Calculated properties

| Formula | Space group | Case | Method | Remark | Result |
|---|---|---|---|---|---|
| rhombohedral Ga | R3̄m | - | AM05 | - | density of states within about 0.4 eV of the Fermi energy 0.267 states/eV per atom |
| orthorhombic NiMnSi | Pnma | - | DFT-PBEsol | - | density of states within about 0.4 eV of the Fermi energy 0.500 states/eV per atom; spin polarization ratio near the Fermi energy -39.33 %; largest on-site spin moment 2.601 Bohr magnetons |
| monoclinic MoWGe₂Si₂ | Cm | +2% (001) biaxial strain, out-of-plane dimension fixed | DFT-PBEsol | - | density of states within about 0.4 eV of the Fermi energy 0.213 states/eV per atom; E(ε) − E(0) 17.73 meV atom⁻¹; mean in-plane stress (negative in compression) 9.629 GPa |
| monoclinic Ta₃HfSi₄ | Pm | - | DFT (LDA) | - | density of states within about 0.4 eV of the Fermi energy 0.480 states/eV per atom |
| CaHfFe4 | P-6m2 | no spin | DFT-PBE | - | density of states within about 0.4 eV of the Fermi energy 1.710 states/eV per atom |
| monoclinic Pd₃Pt₄CoSi₈ | Pm | uniaxial [100] strain of +1.2% | DFT-PBEsol | - | density of states within about 0.4 eV of the Fermi energy 0.252 states/eV per atom; E(ε) − E(0) 1.221 meV atom⁻¹; uniaxial stress σ (positive in tension) 2.255 GPa |
| Sr3Ru2O7 | I4/mmm | - | LAK | - | density of states within about 0.4 eV of the Fermi energy 0.223 states/eV per atom; spin polarization ratio near the Fermi energy -84.74 %; largest on-site spin moment 1.452 Bohr magnetons |
| Sn2Si4C3Ge3 | P3m1 | +0.8% uniaxial strain along [1-100] | DFT-r2SCAN | - | density of states within about 0.4 eV of the Fermi energy 0.154 states/eV per atom |
| Ru2WVO8 | Cmmm | - | DFT-r2SCAN | - | density of states within about 0.4 eV of the Fermi energy 0.552 states/eV per atom |
| hexagonal Ti₃C₂Si | P6₃/mmc | - | DFT (LDA) | - | density of states within about 0.4 eV of the Fermi energy 0.295 states/eV per atom |
| trigonal Ta₄OSe₇ | P3m1 | - | DFT (LDA) | doubtful | density of states within about 0.4 eV of the Fermi energy 0.651 states/eV per atom |
| Pt2Re2SeTe7 | P3m1 | - | LAK | - | density of states within about 0.4 eV of the Fermi energy 0.529 states/eV per atom |
| hexagonal CrWTaC | P6̄m2 | - | DFT (LDA) | - | density of states within about 0.4 eV of the Fermi energy 0.767 states/eV per atom; E_rel (reference: P3̄m1 ordering, 0% unlike pairs) -1.725 meV atom⁻¹ |
| orthorhombic Ti₅Hf₃Si₈ | Pmm2 | - | DFT-PBEsol | - | density of states within about 0.4 eV of the Fermi energy 0.525 states/eV per atom |
| orthorhombic Ni₈CoRu₃ | Pmmm | - | DFT-PBE | - | density of states within about 0.4 eV of the Fermi energy 1.719 states/eV per atom; spin polarization ratio near the Fermi energy -8.14 %; largest on-site spin moment 1.300 Bohr magnetons |
| delta-MoN | P63mc | +1% uniaxial strain along [0001], other dimensions held | DFT-PBE | - | density of states within about 0.4 eV of the Fermi energy 0.418 states/eV per atom; E(ε) − E(0) 2.075 meV atom⁻¹; uniaxial stress σ (positive in tension) 7.145 GPa |